DFT results

formula	space group	system	method	result
trigonal ordered AlP0.5As0.5	P3m1	(0001)-plane biaxial strain: +1.2%	GGA-PBEsol	E_strain 3.269 meV per atom; mean in-plane stress σ∥ (positive = tensile) 2.012 GPa
rhombohedral ordered In0.8Al0.2N	R3m	uniaxial strain ε = -4.5% along [1-100]	r²SCAN	E_strain 14.93 meV per atom; uniaxial stress (tension positive) -6.898 GPa
tetragonal ordered In0.5Ga0.5N	P-4m2	(100)-plane biaxial strain: +2%	GFN1-xTB (tight binding)	E_strain 5.699 meV per atom; mean in-plane stress σ∥ (positive = tensile) 3.070 GPa
monoclinic SnSi2Ge3	Cm	(001)-plane biaxial strain: +1%	GGA-PBEsol	E_strain 2.019 meV per atom; mean in-plane stress σ∥ (positive = tensile) 1.362 GPa
orthorhombic LiRhF4	Cmmm	uniaxial ε_[010] = +2.4%, ε⊥ = 0	r²SCAN	E_strain 1.096 meV per atom; uniaxial stress (tension positive) 1.225 GPa
tetragonal ordered Mg0.5Cd0.5S	P-4m2	(001)-plane biaxial strain: -2.4%	TPSS	E_strain 4.381 meV per atom; mean in-plane stress σ∥ (positive = tensile) -1.218 GPa
orthorhombic Cd2SnO4	Pbam	uniaxial strain ε = +1.5% along [001]	GGA-PBEsol	E_strain 1.708 meV per atom; uniaxial stress (tension positive) 2.864 GPa
stannite-type Cu2ZnSiTe4	-	(100)-plane biaxial strain: +1.2%	GGA-PBEsol	E_strain 1.704 meV per atom; mean in-plane stress σ∥ (positive = tensile) 0.866 GPa